First-principles data

Task: estimate the HSEsol result for a neutral Hf interstitial in Hf2Mo2C3 (space group P-1) (35-atom cell).
Answer: N(E) within ~0.4 eV of E_F 0.305 states/eV per atom

Task: estimate the DFT-HSE06 result for Mg5 P1 Rh6 (space group C2/m).
Answer: N(E) within ~0.4 eV of E_F 0.258 states/eV per atom